First-principles data

Task: estimate the r2SCAN meta-GGA result for a palladium-on-ruthenium substitution in Ru2B3 (P63/mmc, #194) (6.25% Pd).
Answer: lattice parameter a 2.923 Å, c lattice constant 12.73 Å, average distance from the dopant site to its 7 nearest neighbors 2.230 Å and change in cell volume per atom 0.726 %

Q: What does Hartree-Fock give for a neutral tin monovacancy in Sn3Sb4 (P-43m, #215) (28-atom cell) (remark: doubtful: the moment doesn't fit the electron count, so bands are partly filled on this k-mesh)?
A: The theoretical HOMO-LUMO energy gap ΔE_HL is 0.000 eV.

Q: What does r2SCAN meta-GGA give for Sc2CrH6 (Fm-3m)?
A: The lattice parameter a is 6.539 Å.

Task: estimate the PBEsol+DMFT result for Mn substituting for Cu in Cu2ZnSnS4 (I-42m) (12.5% Mn).
Answer: largest persistent d-electron local moment in the paramagnet 4.745 Bohr magnetons and max. d-shell μ_inst 4.774 Bohr magnetons

Q: What does DFT-LDA give for Al2CoFe(1 1 0) (Fm-3m, #225) (10.0 Å film) (remark: doubtful: it includes the strain energy of another functional's geometry)?
A: The surface formation energy is 2.74 J/m².

Task: estimate the HSE06 hybrid DFT result for the (11-20) surface of Hf2Ta2CN3 (P-3m1) (4.6 Å film).
Answer: density of states N(E) averaged over approximately E_F ± 0.2 eV 0.519 states/eV per atom

Q: What does HSE06 hybrid DFT give for ZnCd2PbSe4 (Cm, #8)?
A: The E_f is -0.66 eV/atom.

Q: What does r2SCAN meta-GGA give for a neutral hydrogen monovacancy in RuCeSiH (P4/nmm, #129) (32-atom cell, from the pure elements) (remark: doubtful: it includes the strain energy of another functional's geometry)?
A: The E_f is 0.81 eV.

Q: What does HSE06 hybrid DFT give for a film with its surfaces parallel to the (001) planes of scandium arsenide (ScAs) (about 14 Å thick, with Ti for the outermost Sc)?
A: The theoretical E_g is 0.00 eV.

Q: What does PET-OMAD-S+D3(BJ) (machine-learned potential) give for Ag3AuSn2S4Te2 (P1)?
A: The Θ_D (elastic) is 142.1 K.

Task: estimate the DFT (PBEsol) result for a hafnium-on-scandium substitution (8-fold site) in GaZn2PtSc4 (R-3m, #166) (1 in 16).
Answer: substitution energy 0.50 eV

Task: estimate the HSE06 hybrid DFT result for Heusler InCu2Zr(1 1 0) (6.7 Å film).
Answer: workfunction 4.43 eV

Task: estimate the HSE06 hybrid DFT result for a neutral rhodium monovacancy in RhY2Si2 (C2/m, #12) (30-atom cell).
Answer: density of states N(E) averaged over approximately E_F ± 0.4 eV 0.468 states/eV per atom

Q: What does optB88-vdW give for a neutral gold monovacancy (site 4 of 5) in ZnAu7Sr2 (P-4m2, #115) (30-atom cell, from the pure elements) (remark: doubtful: it includes the strain energy of another functional's geometry)?
A: The E_f is 0.48 eV.

Task: estimate the DFT (PBEsol) result for a germanium-on-carbon substitution (site 6 of 6) in NbTa2Si3C6 (P3m1, #156) (1 in 24).
Answer: density of states N(E) averaged over approximately E_F ± 0.4 eV 0.228 states/eV per atom

Task: estimate the r²SCAN+D3(BJ)+SOC result for the (10-10) surface of La3ZnIn2 (P-3m1) (14.1 Å film).
Answer: density of states N(E) averaged over approximately E_F ± 0.2 eV 0.859 states/eV per atom